* RhCo2V in P4/mmm: r2SCAN magnetic moment 0.5 μB/atom
* Ta4GaAlB2 in P-6m2: r2SCAN interband ε2 (0.5 eV) 33, interband ε2 (0.75 eV) 26, interband ε2 (1 eV) 25, interband ε2 (1.25 eV) 24, interband ε2 (1.5 eV) 22, interband ε2 (2 eV) 16
* Zr5H8 in I4/m: r2SCAN electrons outside the atoms per formula unit 0.30
* TaWCo6 in P-6m2: r2SCAN states at Fermi level with spin-orbit coupling 0.54 per eV per atom, cohesive energy with spin-orbit coupling 5.36 eV/atom
* Pb2GeS4 in P2_1/c: HSE06 calculated least direct gap 2.81 eV, calculated band gap with spin-orbit coupling 2.36 eV, calculated least direct gap with spin-orbit coupling 2.50 eV [experimental value: band gap = 2.29 eV (α, monoclinic)]
* TlGdTe2 in R-3m: r2SCAN+rVV10 mean Bader charge (Tl) 0.50 e, mean Bader charge (Gd) 1.74 e, mean Bader charge (Te) -1.12 e
* NpAc2Cs2Se6 in C2/m: r2SCAN+rVV10 volume 39 Å³/atom
* ZnPt3Co2 in P4/mmm: r2SCAN shear modulus 88.3 GPa, Young's modulus 233 GPa, Poisson ratio 0.32, density 15.6 g/cm³, hydrostatic bulk modulus 217 GPa, universal anisotropy index 0.91